Calculated properties

Task: estimate the GGA-PBE result for MgSiN$_{2}$ (space group No. 160).
Answer: volume per atom 11.1 Å^3/atom